DFT results

formula, space group, case, theory, volume [Å³ per atom]
PtCoO2, No. 166, "biaxial ε∥ = -1.2%, (0001) plane", PET-MAD-S 1.6 (machine-learned potential), 10.0
MgCd2Zn3Te6, No. 25, -, PET-OMAD-S+D3(BJ) (machine-learned potential), 29.7